Computed values

| Compound | Space group | Functional | Result |
|---|---|---|---|
| Zn3RuSc4 | P4/mmm | DFT (r2SCAN) | bulk modulus 95 GPa |
| Mn2Sc | Cmcm | DFT (r2SCAN) | elastic constant (C11) 178 GPa; elastic constant (C12) 21.5 GPa; elastic constant (C13) 18.9 GPa; elastic constant (C22) 139 GPa; elastic constant (C23) 23.8 GPa; elastic constant (C33) 153 GPa |
| Ni2KRb2F7 | I4/mmm | r2SCAN+U | energy above hull 0.0 meV/atom; density 4.28 g/cm³ |
| Ta2PuRb2O7 | I4/mmm | DFT (r2SCAN) | formation energy -2.90 eV/atom |
| ZnNi4Ti | F-43m | DFT (r2SCAN) | states at the Fermi level per eV per atom of its element (Ti 3d) 0.70; states at the Fermi level per eV per atom of its element (Ni 3d) 0.63; states at the Fermi level per eV per atom of its element (Zn 3d) 0.009 |
| ScIrGa5 | P4/mmm | DFT (r2SCAN) | reflectance (450 nm) 51 %; reflectance (550 nm) 55 %; reflectance (633 nm) 56 %; reflectance (650 nm) 56 % |
| MnAc6Si2S14 | P3 | r2SCAN+rVV10 | formation energy -2.05 eV/atom |
| In3Ag2Ba | Cmcm | DFT (r2SCAN) | nearest neighbours (Ag–In) 2.79 Å; nearest neighbours (In–In) 2.94 Å; nearest neighbours (Ba–In) 3.65 Å |
| Sc2Pt4GaAl | P4/mmm | DFT (r2SCAN) | resistivity times mean free path along worst axis 10.2 ×10⁻¹⁶ Ω m² |
| Sc5GeTe4 | I4/m | DFT (r2SCAN) | electrons per atom (filled shells, Te 5s) 1.7; band centre from the Fermi level (filled shells, Te 5s) -12.69 eV; electrons per atom (filled shells, Te 5p) 4.7; band centre from the Fermi level (filled shells, Te 5p) -4.35 eV |
| V2TlRb2F7 | I4/mmm | r2SCAN+U | electron mass (in the ab plane) 0.47 m_e |
| Fe2Sr3O5 | Immm | r2SCAN+U | elastic constant (C11) 151 GPa; elastic constant (C12) 48.4 GPa; elastic constant (C13) 47.8 GPa; elastic constant (C22) 221 GPa; elastic constant (C23) 115 GPa; elastic constant (C33) 221 GPa |
| C12H20F2GeN2O2 | C2/c | r2SCAN+rVV10 shifted to the HSE06 gap | refractive index at 589 nm (perpendicular to the bc plane) 1.59; refractive index at 589 nm (along b) 1.63; refractive index at 589 nm (along c) 1.72 |
| CaAlGe | P-6m2 | DFT (r2SCAN) | states at the Fermi level 0.24 per eV per atom |
| MoK2I4O14 | C2/c | DFT (r2SCAN) | distance to the next valence band 0.00 eV |
| PdCuSr2O5 | Cmc21 | r2SCAN+U | largest spin moment within a sphere 0.58 μB; best other order less best altermagnet -23 meV per magnetic atom |